First-principles data

ScPb2TaO6 (P2_1/c), P = 6 GPa by PET-OMAD-S (machine-learned potential) => V/N 13 Å³/atom
Sc3RuIr2Pb3 (P-62m) by vdW-DF-cx => calculated band gap 0.0 eV